Computed values

Within WC, CdCuO2 (R3m) (+1% uniaxial strain along [0001]) is found to have a volume per atom of 14 Å³ per atom.

dhcp Al (P63/mmc) was studied in DFT (PBE), where its average DOS within approximately ±0.2 eV of the Fermi level equals 0.395 states/eV per atom and its mean Fermi velocity ⟨v$_F$⟩ equals 13.07 10⁵ m/s.